magnesium scandium oxide Mg2Sc6O (Fm-3m), (111) surface plane, film 5.2 angstroms in thickness by HSE06 (remark: doubtful: it includes the strain energy of another functional's geometry) -> E_surf 1.27 J m⁻²
L21 Rh2NiSn, (110) surface plane, film 8.6 angstroms in thickness by LDA (remark: doubtful: it includes the strain energy of another functional's geometry) -> E_surf 1.90 J m⁻²
intermetallic ScZr5Rh6 (Cmmm), (010) surface plane, film 6.9 angstroms in thickness by r2SCAN+SOC (remark: doubtful: it includes the strain energy of another functional's geometry) -> E_surf 1.57 J m⁻²
tungsten indium oxide WInO4 (Cmmm), (010) surface plane, film 14.1 angstroms in thickness by HSEsol (remark: doubtful: it includes the strain energy of another functional's geometry) -> E_surf 0.89 J m⁻²
strontium ruthenium iron germanide SrRuFeGe2 (I-4m2), (100) surface plane, film 4.1 angstroms in thickness by HSE06 (remark: doubtful: it includes the strain energy of another functional's geometry) -> E_surf 1.20 J m⁻²
silver bismuth fluoride AgBiF4 (I4_1md), (100) surface plane, film 11.5 angstroms in thickness by PBEsol -> E_surf 0.24 J m⁻²
Mn3Cu4Ge2 (P-62m), (10-10) surface, 12.0 Å film by r²SCAN -> E_surf 1.25 J m⁻²
Ba6Au2Al (Fmmm), (100) surface, 5.7 Å film by PBEsol -> E_surf 0.41 J m⁻²